Formula, System, Theory, Remark, Mean nearest-neighbor distance of S [Å], Displacement of S from the lattice site [Å], Mean nearest-neighbor distance of the replaced atom in the undoped host [Å]
bulk InP (F-43m) in which 1.56% of the phosphorus sites are occupied by sulfur (impurity density 3.1×10²⁰ cm⁻³), "neutral dopant in a periodic supercell, lattice parameters fixed at undoped r2SCAN+rVV10 values, -43m site symmetry", DFT-r2SCAN, not checked against measurements, 2.633, 0.00, 2.549